Simulation summary

| Compound | Space group | Case | Functional | Remark | Result |
|---|---|---|---|---|---|
| diamond-cubic Ge | Fd3̄m | N(Ge)–V(Ge), at the measured lattice, charge 0, spin 1/2, about Cs symmetry, nucleus: Ge with 3 Ge at 2.47 to 2.55 Å, 3.53 Å from the atom with the most spin, mean of 2 alike | r²SCAN on HSE06 geometries | probably depends on the cell's size; sensitive to the k-mesh; the isotropic part lacks core polarization | isotropic ⁷³Ge hyperfine coupling a -33.3 MHz; axial ⁷³Ge hyperfine coupling b (A∥ = a + 2b) -1.69 MHz |
| β-Ga₂O₃ | C2/m | Fe(Ga)–In(Ga), charge 0, spin 5/2, on the Ga site with 6 O at a mean 2.00 Å and the Ga site with 6 O at a mean 2.00 Å, about C1 symmetry, nucleus: Fe with 6 O at 1.94 to 2.12 Å, part of the defect and with the most spin | r²SCAN on HSE06 geometries | transition-metal guests' couplings missed their lab check; the orbital term is left out, and may be large | isotropic ⁵⁷Fe hyperfine coupling a -16.8 MHz; axial ⁵⁷Fe hyperfine coupling b (A∥ = a + 2b) 0.11 MHz |
| amorphous In-Ga-Zn oxide (In:Ga:Zn = 3:1:1) | - | O atom (neighbours Ga at 1.98 Å (which has 4 O), In at 2.05 Å (4 O), In at 2.06 Å (5 O), Zn at 2.11 Å (4 O); 1.87 Å from the defect) at an O vacancy (charge +2; the missing O was bonded to 3 In and 1 Zn; nearest metals Zn at 2.1 Å, In at 2.3 Å, In at 2.4 Å, In at 2.6 Å and Ga at 3.8 Å) | LAK with a full core hole on r²SCAN geometries | such values missed their lab check; a learned potential made the glass | shift of the onset of the O K-edge absorption (relative to the same atom without the defect) 0.37 eV; shift of the centroid of the O K-edge absorption (relative to the same atom without the defect) -0.16 eV |
| zinc-blende GaP | - | point defect P(Ga), charge +1, Td symmetry, local vibrational mode: the 2nd highest of 2, 3-fold degenerate, in a phonon gap | PBEsol at r²SCAN's lattice | its lab check passed, but had no case like this; the cell may be too small | harmonic wavenumber (64-site cell, one k-point) 273 cm-1 |
| In-Ga-Zn oxide (amorphous, 5:1:6 metal atomic ratio) | - | O atom (of a hydroxyl; neighbours Zn at 2.04 Å (which has 4 O), Zn at 2.22 Å (5 O), In at 2.52 Å (6 O); H at 0.970 Å; 0.97 Å from the defect) at interstitial H (charge +1; as a hydroxyl; nearest metals Zn at 2.4 Å, Ga at 2.6 Å, Zn at 2.6 Å, Zn at 2.7 Å and In at 2.8 Å), 1 eV broadening, energy scale calibrated to ZnO's measured peak | r²SCAN with a full core hole | not checked against measurements; a learned potential made the glass | peak cross-section of the O K-edge absorption (1st of 2 peaks) 1.42 Mb; peak cross-section of the O K-edge absorption (2nd of 2 peaks) 0.59 Mb |
| wurtzite AlN | P6₃mc | point defect Ta(Al), charge +1, spin 1/2, about Cs symmetry, nucleus: Al with 4 N at 1.86 to 1.90 Å, 3.2 Å from the atom with the most spin, mean of 2 alike | HSE06 hybrid DFT | the isotropic part lacks core polarization | isotropic ²⁷Al hyperfine coupling a 21.7 MHz; axial ²⁷Al hyperfine coupling b (A∥ = a + 2b) 1.69 MHz |
| indium gallium oxide (amorphous, 1 In per 5 Ga) | - | O atom (bonded to 1 In and 3 Ga; to 1 In and 2 Ga without the defect; 3.06 Å from the defect) at an O vacancy (charge +2; the missing O was bonded to 3 Ga; nearest metals Ga at 2.1 Å, Ga at 2.3 Å, Ga at 2.7 Å, Ga at 2.7 Å and Ga at 3.8 Å) | r2SCAN meta-GGA | not checked against measurements; a learned potential made the glass; without the cell's charged background, about 0.2 eV higher per unit of positive charge; with the core hole its sign may differ | initial-state O 1s binding-energy shift (relative to its element's mean in the defect-free film) 1.06 eV; initial-state O 1s binding-energy shift (relative to the same atom without the defect) 1.10 eV |
| bare W(110) surface | - | B atom (in B2H5; bonded to 4 H and B) of the adsorbed product of the step B2H6 → H* + B2H5* (B2H6 dissociates at its B-H bond), coverage 0.88 per nm² | PBEsol ΔSCF on r²SCAN+rVV10 geometries | not checked against measurements; the product may have lower forms | core-level B 1s binding-energy shift (relative to B bonded to 4 H and B in gaseous B2H6, after adding the adsorbate-free surface's work function) -3.51 eV |
| ZrN | Fm3̄m | point defect Os(N), rich limits set by the pure elements or spontaneous vacancies, ignoring other compounds | optB86b-vdW on r²SCAN geometries | not checked against measurements | solution energy (Zr-rich, Os from bulk Os) 4.63 eV; solution energy (N-rich, Os from bulk Os) 7.45 eV |
| indium gallium oxide (amorphous, 1 In per 2 Ga) | - | mean spectrum of 8 random O atoms, defect-free, quenched sample 4, 1 eV broadening, energy scale calibrated to ZnO's measured peak | r²SCAN with half a core hole | not checked against measurements; a learned potential made the glass | peak cross-section of the O K-edge absorption (1st of 2 peaks) 0.97 Mb; peak cross-section of the O K-edge absorption (2nd of 2 peaks) 0.84 Mb |
| aminated monoclinic HfO2(001), with 3.8 bridging NH2 and 3.8 bridging OH per nm² | - | reaction N-H* + SiH3(NiPr2) → N-SiH3* + HNiPr2 (first ligand exchange), 1.06 nm² cell | RPBE//r²SCAN+rVV10 | r2SCAN+rVV10 missed its lab check on barriers | activation barrier (from the adsorbed state) 1.49 eV; transition-state energy (relative to the separated reactants) 1.90 eV; reverse barrier (from the adsorbed products) 0.42 eV |
| In-Ga-Zn oxide (amorphous, 3:1:2 metal atomic ratio) | - | O atom (bonded to 2 In and 1 Ga; 2.79 Å from the defect) at interstitial H (charge -1; as a hydroxyl; nearest metals Ga at 2.3 Å, In at 2.6 Å, In at 2.8 Å, In at 2.8 Å and Ga at 3.0 Å) | r2SCAN meta-GGA | such values missed their lab check; a learned potential made the glass; it may ionize in a larger cell; metals trap two of the electrons, and in HSE06 such forms are almost never as stable as charge +1 | quadrupole coupling C_Q of ¹⁷O 4.30 MHz; field-gradient asymmetry η 0.04 |
| WCl₆(ads) → WCl₅(ads) + Cl(ads) on tetragonal WSi₂(112) (Si termination, Si precoverage 14.5 nm⁻²) | - | 1.24 nm² cell | rev-vdW-DF2 | the layer rearranges into a lower form than its reference; the search may have missed a lower arrangement of the layer | W-Cl distance in the transition state (breaking bond) 3.26 Å; magnitude of the transition state's imaginary frequency (rigid slab) 28 cm-1; net Bader charge on the adsorbate in the transition state -1.30 e; zero-point correction to the forward barrier 0.00 eV |
| adsorbed Al(CH₃)₂F on Al/Ru-terminated RuAl(110) | - | - | optB88-vdW//rev-vdW-DF2 | the same calculation in rev-vdW-DF2 missed its lab check on binding energies; some starts fell apart, so it may be short-lived | harmonic free energy of adsorption at 10 Pa (200 °C) -0.40 eV; harmonic free energy of adsorption at 10 Pa (300 °C) -0.12 eV; harmonic free energy of adsorption at 10 Pa (400 °C) 0.15 eV |
| indium zinc oxide (amorphous, 1 In per 1 Zn) | - | Zn atom (bonded to 4 O; to 5 O without the defect; 2.29 Å from the defect) at an O vacancy (charge 0; the missing O was bonded to 1 In and 3 Zn; nearest metals In at 1.9 Å, Zn at 2.0 Å, Zn at 2.3 Å, Zn at 2.4 Å and In at 2.9 Å) | HSE06 on r²SCAN geometries | such values missed their lab check; a learned potential made the glass; it may ionize in a larger cell | quadrupole coupling C_Q of ⁶⁷Zn 28.8 MHz |
| HCOO adsorbed on Ir(111) precovered with 1.9 hfac per nm² | - | 1.61 nm² cell, hfac: hexafluoroacetylacetonate | r²SCAN+rVV10//rev-vdW-DF2 | the same calculation in rev-vdW-DF2 missed its lab check on clean surfaces | formation energy (against H2O(g), CH4(g) and H2(g)) 1.07 eV |
| amorphous In-Ga-Zn oxide (In:Ga:Zn = 2:1:3) | - | Zn atom (bonded to 4 O; 3.74 Å from the defect) at interstitial H (charge -1; as H on metal; nearest metals Zn at 1.7 Å, Ga at 1.8 Å, In at 2.6 Å, Ga at 3.0 Å and Zn at 3.0 Å) | r2SCAN meta-GGA | such values missed their lab check; a learned potential made the glass; usually not the lowest form at this charge | quadrupole coupling C_Q of ⁶⁷Zn 21.3 MHz; field-gradient asymmetry η 0.80 |
| subsurface H_i in Cu(100) | - | the most weakly bound atom of an adsorbed layer of 10.2 H atoms/nm² (6 per cell), with the others left on the surface, most stable site up to 2.15 Å deep | rev-vdW-DF2 | a host atom moved far off its site; metastable, as a structure with another adatom moved lies lower | height of H above the clean surface's top atoms -0.26 Å; distance from H to the nearest Cu 1.72 Å; distance from H to the nearest other H of the layer 2.89 Å; Bader charge of H -0.27 e |
| bare Rh(111) surface | - | Ru atom (bonded to 6 C, and to 4 Rh of the surface) of intact adsorbed RuCp2, coverage 1.01 per nm² | PBEsol ΔSCF on r²SCAN+rVV10 geometries | its lab check passed, but had no case like this; partly dissociated, with a bond stretched by over 18%; its calibration, in a metal, may not carry over; at best metastable, as a reacted form is lower; less sure for a transition metal in a compound | core-level Ru 3d5/2 binding energy (from the Fermi level, calibrated to one measured line) 279.75 eV |
| supported Mn_2 cluster on 1L PtSe₂ (1T polytype) | - | lowest form found, unreacted with the surface | r²SCAN+rVV10 | this method missed its lab check; rests on an intact structure that is metastable against reacting with the surface; the flat form isn't level | binding energy per atom against isolated adatoms (positive if bound) 0.47 eV; energy to detach one atom as an isolated adatom 0.95 eV |
| adsorbate-free rutile-type GeO₂(110) | - | ordered monolayer of the carboxylic acid C19H38O2 (R-COOH → RCOO* + H*, R = octadecyl, H* on a surface anion), 4.2 molecules per nm², 3 per cell | rev-vdW-DF2 | this kind of calculation missed its lab check; sensitive to the slab's thickness; such tilts were far too large | mean tilt of the tails from the surface normal 43.7 degrees |
| amorphous SiO2 with 4.1 OH per nm² | - | band of the Hf-N stretch of N bonded to two C and Hf (mixed with the rock of CH3 bonded to N; symmetric N-C stretch of CH3 bonded to N; one mode per cell) at the reacting site before the step O-H* + (O)2Hf(C5H5)(NMe2)* → (O)3Hf(C5H5)* + HNMe2 (earlier: HfCp(NMe2)3 binds at O-H and loses NMe2 as HNMe2, then the grafted group loses NMe2 as HNMe2 to another O-H), 1.5 nm² cell | DFT (PBEsol) | one small patch, and a learned potential made the glass | mean length of the stretching bonds 2.003 Å |
| glassy SiO_x at x = 1.5 (Si₄₄O₆₆ structural model) | - | one N2 molecule, at one cell's bottleneck, in a ring of 8 Si and 6 O atoms, centred 2.07 Å from the nearest atom of the undisturbed glass, closest contact N to O 2.44 Å | r²SCAN on r²SCAN+rVV10 geometries | not checked against measurements; the glass is a bond-switching model; the top is approximate, as no saddle converged | barrier to permeation (highest point of the easiest path through the glass, relative to the free gas) 1.61 eV; barrier to diffusion (highest point of the easiest path through the glass, relative to the lowest site) 1.66 eV |
| zinc-blende ZnSe | F4̄3m | point defect Sc(Zn), charge +1 | r2SCAN meta-GGA | such values missed their lab check, which had only other elements | initial-state Se 3d binding-energy shift from the perfect crystal (mean over 4 atoms 2.6 Å from the defect's centre) 0.41 eV; initial-state Zn 2p binding-energy shift from the perfect crystal (mean over 12 atoms 4.1 Å from the defect's centre) 0.40 eV |
| shorted capacitor of tetragonal (P4mm) BaTiO₃ (001) on SrO-ended SrRuO₃(001) and under Ag(001) | - | 17 cation planes thick, ending in TiO2, cubic perovskite SrRuO3 and fcc Ag strained to fit the film, abrupt single-domain model, polarized away from the top interface | HSE06 band edges on the r²SCAN+rVV10 line-up | this method missed its lab check; sensitive to spin; carriers spilled into the film in r2SCAN+rVV10, so barriers and fields reflect a pinned band edge, not the interface | electron barrier (interface that the polarization points away from) 0.35 eV; electron barrier (interface that the polarization points toward) 0.52 eV; hole barrier (interface that the polarization points away from) 2.99 eV; hole barrier (interface that the polarization points toward) 2.81 eV |
| initially bare α-Al2O3(1-102), after adsorbing 8.2 HF per nm² | - | 1.22 nm² cell | r²SCAN+rVV10 | from a provisional projection | mean ICOHP of the intact back bonds to Al before the modification (surface O bonded to 1 H of the added atoms) -5.51 eV; mean ICOHP of the intact back bonds to Al after the modification (surface O bonded to 1 H of the added atoms) -4.12 eV |
| borosilicate glass with a 4:15 molar ratio of boron to silicon (model composition Si₃₀B₈O₇₂) | - | reaction Si-O + H2 → Si-H + H-O of one molecule with one Si-O bond, at one 1.62 Å bond picked for a low transition state, with the attacked Si bonded to 4 O, and the leaving O to 1 B and 1 Si at an angle of 136° to the bond | r²SCAN on r²SCAN+rVV10 geometries | the same calculation in r2SCAN+rVV10 missed its lab check on reaction energies; the glass is a bond-switching model | reaction energy (from the free gas and the empty glass, negative if favourable) 0.94 eV |
| H₂O₂* → OOH* + H* on Mo(110) precovered with 3.6 PF₃/nm² | - | 1.12 nm² cell | r²SCAN+rVV10//rev-vdW-DF2 | the same calculation in rev-vdW-DF2 missed its lab check on clean surfaces' barriers; only an estimate, as no saddle converged; a reactant or product has no intact minimum; the clean surface's value is doubtful | energy of the transition state less that on the clean surface, both relative to the gas -0.15 eV |
| the gas-phase ion-pair formation e⁻ + Mn(iPr-amd)2 → Mn(iPr-amd)⁺ + iPr-amd⁻ + e⁻ | - | iPr-amd: N,N'-diisopropylacetamidinato | PBE0-D3(BJ)//ωB97X-D3(BJ) | not checked against measurements | thermochemical threshold energy at 0 K 8.00 eV |
| gallium zinc oxide (amorphous, 5 Ga per 1 Zn) | - | O atom (neighbours Ga at 1.84 Å (which has 3 O), Ga at 1.86 Å (4 O), Zn at 1.87 Å (4 O); 2.96 Å from the defect) at an O vacancy (charge 0; the missing O was bonded to 3 Ga; nearest metals Ga at 1.5 Å, Ga at 1.6 Å, Ga at 2.2 Å, Ga at 3.4 Å and Ga at 3.7 Å), 1 eV broadening, energy scale calibrated to ZnO's measured peak | r²SCAN with a full core hole | not checked against measurements; a learned potential made the glass | peak cross-section of the O K-edge absorption (1st of 3 peaks) 1.24 Mb; peak cross-section of the O K-edge absorption (2nd of 3 peaks) 1.00 Mb; peak cross-section of the O K-edge absorption (3rd of 3 peaks) 0.38 Mb |
| Si₀.₅Ge₀.₅(100)-(2×1) at 1 ML H coverage (one H on each dimer atom) | - | band of the C-C stretch of CH3 bonded to C (mixed with the rock of CH3 bonded to C; the higher in wavenumber of 2 such; 3 modes per cell) at the reacting site after the step Si-H* + Hf(NEtMe)4 → Si-Hf(NEtMe)3* + HNEtMe, 1.2 nm² cell | DFT (PBEsol) | one random arrangement of the alloy; the product may have lower forms | mean length of the stretching bonds 1.523 Å |
| the reactant complex of the gas-phase ligand exchange NbH2Cl3 + AlH3 → NbH3Cl2 + AlH2Cl | - | singlet | ωB97X-D3(BJ) | - | entropy at 298 K and 1 bar relative to the separated reactants -160.2 J/(mol K); Nb-Al distance (additional bond between the two reactants) 2.79 Å; Nb-Al Mayer bond order (additional bond between the two reactants) 0.52; H-Al distance (additional bond between the two reactants) 1.72 Å; H-Al Mayer bond order (additional bond between the two reactants) 0.41; total Hirshfeld charge on the first reactant's atoms 0.03 e |